With PBEsol+DMFT, we obtain for a tin dopant on an iron site in ferric arsenate [No. 5] (site fraction 1/4) a largest lasting magnetic moment of any d shell in the paramagnetic regime of 4.724 μB and a largest instantaneous d-shell moment m_inst of 4.750 μB.
With PBEsol+DMFT, we obtain for a neutral tungsten vacancy (site 1 of 2) in NbW2TiO8 [No. 47] (36 atoms per supercell) a largest lasting magnetic moment of any d shell in the paramagnetic regime of 0.140 μB and a largest instantaneous d-shell moment m_inst of 1.412 μB.
Calculations on Mg2RhSi [P63/mmc] with PBEsol+DMFT yield a largest lasting magnetic moment of any d shell in the paramagnetic regime of 0.033 μB, a largest instantaneous d-shell moment m_inst of 1.040 μB and a quasiparticle mass enhancement of 1.026.
Calculations on the (110) surface of ScIrCoSn [F-43m] (4.4 Å film) with PBEsol+DMFT yield a largest lasting magnetic moment of any d shell in the paramagnetic regime of 0.454 μB, a largest instantaneous d-shell moment m_inst of 1.469 μB and a quasiparticle mass enhancement of 1.553.
Calculations on a titanium dopant on a silicon site (site 2 of 3) in orthorhombic barium disilicide (site fraction 1/16) with PBEsol+DMFT yield a largest lasting magnetic moment of any d shell in the paramagnetic regime of 1.490 μB and a largest instantaneous d-shell moment m_inst of 2.070 μB.
Calculations on an iron dopant on an aluminum site (site 1 of 7) in Al7Ni4Co3 [No. 99] (with 14.3% iron) with PBEsol+DMFT yield a largest lasting magnetic moment of any d shell in the paramagnetic regime of 2.549 μB and a largest instantaneous d-shell moment m_inst of 2.748 μB.
Calculations on W2NbTa [No. 216] with PBEsol+DMFT yield a largest lasting magnetic moment of any d shell in the paramagnetic regime of 0.071 μB and a largest instantaneous d-shell moment m_inst of 1.709 μB.
With PBEsol+DMFT, we obtain for a platinum dopant on a nickel site in Ni2TiSc [No. 123] (with 6.25% platinum) a largest lasting magnetic moment of any d shell in the paramagnetic regime of 0.132 μB and a largest instantaneous d-shell moment m_inst of 1.636 μB.